Experiment gives ZnTe (F-43m) an electron affinity of 3.5 eV (300 K). GGA-PBE predicts that wurtzite ZnTe(11$\bar{2}$0) surface [P6$_3$mc] (8.5 Å film) has an E$_{vac}$ − E$_{CBM}$ of 3.16 eV.
SevenNet-l3i5 (machine-learned potential) gives MoNi(110) surface [P4/mmm] (9.2 Å film) a γ$_{surf}$ of 2.17 J/m2.
LDA predicts that a neutral Ge vacancy (site 7 of 9) in Ge9Si [Cm] (30-atom cell) has a mean radial shift ⟨Δr⟩ of the defect's first neighbours (negative if inward) of -0.386 angstrom and a maximum host-atom displacement Δr$_{max}$ of 0.512 angstrom.
Experiment gives PbS (Fm-3m) a band gap of 0.42 eV (300 K). HSE06@PBE gives galena (PbS) a computed largest energy gap near the Fermi level of 0.910 eV and a computed occupied-unoccupied gap of 0.910 eV.
revPBE predicts that Mn$_3$Ge(111) surface [Pm$\bar{3}$m] (10.4 Å film) (remark: doubtful: it includes the strain energy of another functional's geometry) has a γ$_{surf}$ of 1.61 J/m2.
r²SCAN predicts that ordered Cd$_{0.5}$Zn$_{0.5}$Te [I$\bar{4}$2d] has a computed minimum direct band gap of 1.563 eV.
LDA predicts that the In$_{Ga}$ defect (site 1 of 2) in defect chalcopyrite ZnGa$_2$Te$_4$ [I$\bar{4}$] (1 in 10) (remark: doubtful: it includes the strain energy of another functional's geometry) has a ΔE$_{sub}$ of 0.14 eV.
GGA-PBEsol gives the (110) surface of MgCdSe2 [I-42d] (8.5 Å film) an E$_{vac}$ − E$_{CBM}$ of 4.03 eV.